Hf₂Zr₂Se₅Te₃ (Pm, No. 6) was studied in PBE+D3(BJ), where its volume equals 25.9 Å³ per atom.

The (010) face of MgZnO₂ (Cmmm, No. 65) (d_slab = 3.9 Å) was studied in PBE, where its surface energy equals 3.11 J/m².

Within LDA, the (001) face of GeSiN₂O (P2₁, No. 4) (d_slab = 19.2 Å) (remark: doubtful: it includes the strain energy of another functional's geometry) is found to have a surface energy of 1.71 J/m².

Within optB86b-vdW, the (110) face of Ta₂N (I4₁/amd, No. 141) (d_slab = 4.6 Å) is found to have a work function of 4.05 eV.